Calculated properties

Crystal; Space group; Functional; Average electron effective mass [m0]
Ga4GeSiS4; R3m; r²SCAN+rVV10; 0.40